LAK on r²SCAN geometries run on amorphous InGaZnO4 of low density (5.24 g/cm³), Ga atom (bonded to 4 O; 3.15 Å from the defect) at an O vacancy holding one H (charge -1; as H on metal; the missing O was bonded to 2 In and 1 Ga; nearest metals Ga at 1.8 Å, In at 2.2 Å, In at 2.5 Å, Ga at 3.2 Å and In at 3.5 Å) (remark: such values missed their lab check; a learned potential made the glass; metals trap two of the electrons, and in HSE06 such forms are almost never as stable as charge +1; includes a lasting rearrangement of the glass) finished: C_Q(⁷¹Ga) = -17.1 MHz